Calculated properties

Q: What does PET-OMAD-S (machine-learned potential) give for MgYGaO4 [Imma]?
A: The bulk modulus is 151 GPa.

Task: estimate the MACE-MPA-0 (machine-learned potential) result for LiZr₅ [P4/mmm, no. 123].
Answer: bulk modulus 53 GPa

Q: What does DFT-PBEsol give for Ca₂BaAs₂ [P3̄m1, no. 164]?
A: The bulk modulus is 39 GPa.

Q: What does DFT-PBEsol give for MoHf₃N₄ [Pmm2, no. 25]?
A: The bulk modulus is 295 GPa.

Q: What does SevenNet-l3i5 (machine-learned potential) give for YSc2Rh3Ni3In3 [Imm2]?
A: The bulk modulus is 122 GPa.

Q: What does DFT-r2SCAN give for CdMgO₂ [Pmmn, no. 59]?
A: The bulk modulus is 156 GPa.

Q: What does PET-OMAD-S (machine-learned potential) give for Cd4SSe2Te [C2/m]?
A: The bulk modulus is 60 GPa.

Q: What does DFT-PBEsol give for PtIrMo₆ [Pm3̄, no. 200]?
A: The bulk modulus is 299 GPa.

Task: estimate the EAM (force field) result for Pt₈WMo [P4/m, no. 83].
Answer: bulk modulus 231 GPa

Task: estimate the MACE-MPA-0 (machine-learned potential) result for Ir₂Mn [Cmmm, no. 65].
Answer: bulk modulus 243 GPa

Q: What does PET-OMat-S (machine-learned potential) give for Mo₆Nb [R3̄m, no. 166]?
A: The bulk modulus is 238 GPa.

Q: What does DFT-r2SCAN give for Sn2GePb5 [Pm]?
A: The bulk modulus is 34 GPa.

Task: estimate the MACE-MPA-0 (machine-learned potential) result for Cu₂TaMg [P4/mmm, no. 123].
Answer: bulk modulus 112 GPa

Q: What does PET-OMat-S (machine-learned potential) give for Pd₂Fe₂Sc₃Zr [I4mm, no. 107]?
A: The bulk modulus is 114 GPa.

Task: estimate the DFT-PBEsol result for GaPdMg [P6̄m2, no. 187].
Answer: bulk modulus 100 GPa

Q: What does DFT-PBEsol give for SnCdNa₂Te₄ [I4̄, no. 82]?
A: The bulk modulus is 19 GPa.

Task: estimate the PET-OMat-S (machine-learned potential) result for InGaSTe2 [Cc].
Answer: bulk modulus 17 GPa

Q: What does PET-OMat-S+D3(BJ) (machine-learned potential) give for Hf2Sn3S4Se6 [P3m1]?
A: The bulk modulus is 36 GPa.

Task: estimate the PET-OMAD-S+D3(BJ) (machine-learned potential) result for ScAs3S6 [R3m].
Answer: bulk modulus 51 GPa

Q: What does MACE-MPA-0 (machine-learned potential) give for Cd2HgZnSe4 [I-4]?
A: The bulk modulus is 43 GPa.

Q: What does DFT (LDA) give for Bi3AlTe6 [R3m]?
A: The bulk modulus is 39 GPa.

Q: What does DFT-PBEsol give for PdNi2AgIn2 [Cmmm]?
A: The bulk modulus is 116 GPa.

Q: What does DFT-PBEsol give for Cd₂Zn [Fm3̄m, no. 225]?
A: The bulk modulus is 58 GPa.

Q: What does DFT-PBEsol give for BiMgCa₂As [Cmc2₁, no. 36]?
A: The bulk modulus is 41 GPa.

Q: What does rVV10 give for SnGeO3 [R3]?
A: The bulk modulus is 45 GPa.

Q: What does DFT-PBEsol give for NbSi₂C₃ [I4̄m2, no. 119]?
A: The bulk modulus is 207 GPa.

Q: What does DFT-PBEsol give for VWSiGe₃ [Amm2, no. 38]?
A: The bulk modulus is 179 GPa.

Task: estimate the DFT-PBEsol result for SnBi₂ZnO₆ [R3, no. 146].
Answer: bulk modulus 101 GPa

Task: estimate the DFT-PBEsol result for HfZrO2 [P321].
Answer: bulk modulus 221 GPa

Task: estimate the MACE-MPA-0 (machine-learned potential) result for RhIrSrSe₆ [P312, no. 149].
Answer: bulk modulus 56 GPa

Task: estimate the MACE-MPA-0+D3(BJ) (machine-learned potential) result for SrCaNI [P-3m1].
Answer: bulk modulus 54 GPa

Task: estimate the PET-OMat-S (machine-learned potential) result for Sr₃S₂Se [P3̄m1, no. 164].
Answer: bulk modulus 45 GPa